Within r2SCAN, rhombohedral CdZn6Te7 [#160] is found to have an electron effective mass of 0.11 m_e.

NaScTi2O6 [R3] was studied in PBEsol+U (remark: doubtful), where its electron effective mass equals 1.71 m_e.